DFT results

Q: What does PBEsol at r²SCAN's lattice give for C on Si's site next to P on Si's site in beta-Si3N4 [P63/m] (charge -3, C1 symmetry) (remark: the defect has a further local mode, which wasn't calculated; further local modes may be missing)?
A: The bond length P-N (the shortest at the defect) is 1.540 Å and the mean distance from C to 2 N neighbours (for the defect's C) is 1.502 Å.